Calculated properties

| compound | system | theory | initial-state Zn-N bond length for the ligand that is lost [angstrom] | total bond order to the leaving ligand (Wiberg-Mayer analysis) | relaxed force constant of the cleaved bond, before cleavage [N/m] | sum of Bader atomic charges over the leaving ligand in the reactant [e] | electronic dissociation energy to frozen fragments [kJ mol⁻¹] |
|---|---|---|---|---|---|---|---|
| gas-phase reaction Zn(acac)2(NHMe2) → Zn(acac)2 + HNMe2 | acac: acetylacetonato | PBE0-D3(BJ) | 2.112 | 0.18 | 79 | 0.12 | 119 |
| gas-phase reaction ZnH(NiPr2) → ZnH + NiPr2 | - | PBE0-D3(BJ) | 1.816 | 0.45 | 330 | -0.53 | 310 |